[r²SCAN+SOC] KBe2(BO3)F2 (R-3c), holes: thermoelectric power (TEP) at 600 K with doping of 1e+18 per cubic centimetre = 790 μV/K, thermoelectric power (TEP) at 600 K with doping of 1e+19 per cubic centimetre = 592 μV/K, thermoelectric power (TEP) at 600 K with doping of 1e+20 per cubic centimetre = 394 μV/K, thermoelectric power (TEP) at 600 K with doping of 1e+21 per cubic centimetre = 199 μV/K
[r²SCAN+SOC] YInO3 (R-3c), electrons: thermoelectric power (TEP) at 600 K with doping of 1e+18 per cubic centimetre = -479 μV/K, thermoelectric power (TEP) at 600 K with doping of 1e+19 per cubic centimetre = -284 μV/K, thermoelectric power (TEP) at 600 K with doping of 1e+20 per cubic centimetre = -114 μV/K
[r²SCAN+SOC] Pd5GaAs (P4/mmm), conduction-band electrons (remark: The undoped crystal's own electrons and holes change the coefficient by 10 μV/K or more up to 10²¹ per cm³ at 300 K, up to 10²¹ at 600 K and up to 10²¹ at 900 K, and the second set's often at heavier doping and lower temperature too. Those values, of which some even have their sign reversed, hang on the overlap, and on giving electrons and holes the same relaxation time. r2SCAN can close a real gap): thermoelectric power (TEP) at 600 K with doping of 1e+18 per cubic centimetre = 6 μV/K, thermoelectric power (TEP) at 600 K with doping of 1e+19 per cubic centimetre = 6 μV/K, thermoelectric power (TEP) at 600 K with doping of 1e+20 per cubic centimetre = 5 μV/K, thermoelectric power (TEP) at 600 K with doping of 1e+21 per cubic centimetre = -2 μV/K
[r²SCAN+SOC] BiGa2BO6 (C2/c), conduction-band electrons: thermoelectric power (TEP) at 600 K with doping of 1e+18 per cubic centimetre = -726 μV/K, thermoelectric power (TEP) at 600 K with doping of 1e+19 per cubic centimetre = -527 μV/K, thermoelectric power (TEP) at 600 K with doping of 1e+20 per cubic centimetre = -329 μV/K, thermoelectric power (TEP) at 600 K with doping of 1e+21 per cubic centimetre = -135 μV/K